DFT results

The reaction [CH3O3S]* + Ru(EtCp)2 → EtCp* + [CH3O3S]Ru(EtCp)* (Ru(EtCp)2 = bis(ethylcyclopentadienyl)ruthenium) at a full inhibitor layer of methanesulfonic acid (bound by MeSO3H → CH3SO3* + ½ H2; 5.6 per nm²), less one molecule per cell, on bare TiN(100) slab (1.78 nm² surface unit cell, gas-phase pressure of 10 Pa) was studied in transition-state theory on r2SCAN+rVV10 (remark: not checked against measurements; a lower path may exist; from a constrained structure, not a true saddle; with estimated vibrations), where its E_a(from adsorbed state, 250 °C) in the Arrhenius rate law equals 7.14 eV, its log10 of the attempt frequency for reaction from the adsorbed state in s⁻¹ at 250 °C equals 13.5, its log10(k/s⁻¹) from the adsorbed state at 250 °C equals -55.3 and its log10 of the reactive sticking coefficient at 250 °C equals -66.2.
Bis(cyclopentadienyl)ruthenium adsorbed on hydroxylated m-HfO2(-111) (2.3 terminal OH/nm², 2.3 bridging OH/nm²) (1.31 nm² surface unit cell, gas-phase pressure of 10 Pa) was studied in transition-state theory on HSE06-D3(BJ)//r2SCAN+rVV10 (remark: not checked against measurements; the reference surface relaxed to a lower form), where its log10 θ_mol,eq (fractional, non-reactive) at 250 °C equals -4.0.
The reaction C2H5* + H2 → C2H6 + H* at a full inhibitor layer of iodoethane (bound by EtI → C2H5* + I*; 2.6 per nm²) on bare Mo(110) (1.54 nm² cell, gas at 10 Pa) was studied in transition-state theory on rev-vdW-DF2//r2SCAN+rVV10 (remark: r2SCAN+rVV10 missed its lab check on layers' densities and losses), where its activation energy from the local Arrhenius slope for gaseous product desorption at 250 °C equals 0.18 eV and its common logarithm of k_des in s⁻¹ for the volatile product at 250 °C equals 11.8.
The reaction CoCp2 → C10H9Co* + H* (by C-H scission; CoCp2 = bis(cyclopentadienyl)cobalt) at a full inhibitor layer of acetylacetone (enol) (bound by Hacac → C5H7O2* + ½ H2; 2.5 per nm²) on bare (0001) face of ruthenium (simulation cell cross-section 1.57 nm²) was studied in rev-vdW-DF2//r2SCAN+rVV10 (remark: not checked against measurements; the inhibitors move aside, over an unknown barrier), where its energy change of reaction from isolated reactants to adsorbed products equals -0.50 eV.